First-principles data

Crystal & Symmetry & Functional & Result \\
\hline
Pd5AuTe & P4/mmm & DFT (r2SCAN) & average Bader volume of Pd 16.6 Å3; average Bader volume of Au 17.9 Å3; average Bader volume of Te 19.7 Å3 \\
erbium cobalt telluride Er6CoTe2 & Amm2 & r2SCAN+rVV10 & average Bader volume of Er 20.9 Å3; average Bader volume of Co 27.7 Å3; average Bader volume of Te 36.3 Å3 \\
Zr3HfBN3 & Pm-3m & DFT (r2SCAN) & average Bader volume of Hf 11.7 Å3; average Bader volume of Zr 11.7 Å3; average Bader volume of B 14.4 Å3; average Bader volume of N 12.9 Å3 \\
Ba-Ir-Al compound Ba2Ir3Al9 & C2/c & DFT (r2SCAN) & average Bader volume of Ba 23.3 Å3; average Bader volume of Ir 37.7 Å3; average Bader volume of Al 11.3 Å3 \\
silver indium zirconium telluride Ag3InZrTe4 & P-43m & r2SCAN+rVV10 & average Bader volume of Ag 26.7 Å3; average Bader volume of In 34.0 Å3; average Bader volume of Zr 16.9 Å3; average Bader volume of Te 43.5 Å3 \\
Mg2PdZn5 & I4/mmm & DFT (r2SCAN) & average Bader volume of Mg 5.6 Å3; average Bader volume of Pd 22.3 Å3; average Bader volume of Zn 17.6 Å3 \\
tantalum nickel telluride Ta2NiTe5 & Cmcm & r2SCAN+rVV10 & average Bader volume of Ni 13.6 Å3; average Bader volume of Ta 15.1 Å3; average Bader volume of Te 34.2 Å3 \\
yttrium molybdenum carbide YMoC2 & Pnma & DFT (r2SCAN) & average Bader volume of Y 12.8 Å3; average Bader volume of Mo 12.7 Å3; average Bader volume of C 13.3 Å3 \\
Zr-Ni-Ga compound Zr3Ni2Ga6 & Pmmn & DFT (r2SCAN) & average Bader volume of Zr 15.0 Å3; average Bader volume of Ni 14.2 Å3; average Bader volume of Ga 17.2 Å3 \\
francium iron chloride FrFe2Cl8 & C2/m & r2SCAN+U+rVV10 & average Bader volume of Fr 41.7 Å3; average Bader volume of Fe 10.8 Å3; average Bader volume of Cl 32.8 Å3 \\
CeAl2AmO6 & Imm2 & r2SCAN+U & average Bader volume of Ce 15.8 Å3; average Bader volume of Al 3.1 Å3; average Bader volume of Am 16.2 Å3; average Bader volume of O 11.4 Å3 \\
C4H12Cl4S2Sn & P2_1/c & r2SCAN+rVV10 & average Bader volume of Sn 13.3 Å3; average Bader volume of C 10.5 Å3; average Bader volume of H 6.1 Å3; average Bader volume of S 22.2 Å3; average Bader volume of Cl 32.1 Å3 \\
CH6LiN5O5 & P2_1/c & r2SCAN+rVV10 & average Bader volume of Li 3.1 Å3; average Bader volume of C 5.5 Å3; average Bader volume of O 17.7 Å3; average Bader volume of N 12.2 Å3; average Bader volume of H 1.8 Å3 \\
Ba-Pd-Ga compound Ba2PdGa3 & Pmm2 & DFT (r2SCAN) & average Bader volume of Ba 29.0 Å3; average Bader volume of Pd 29.4 Å3; average Bader volume of Ga 26.9 Å3 \\
NiNTe & P21/c & r2SCAN+rVV10 & average Bader volume of Ni 14.0 Å3; average Bader volume of N 17.8 Å3; average Bader volume of Te 33.8 Å3 \\
lithium thallium scandium chloride LiTl2ScCl6 & Fm-3m & r2SCAN+rVV10 & average Bader volume of Li 3.5 Å3; average Bader volume of Tl 30.5 Å3; average Bader volume of Sc 9.4 Å3; average Bader volume of Cl 28.4 Å3 \\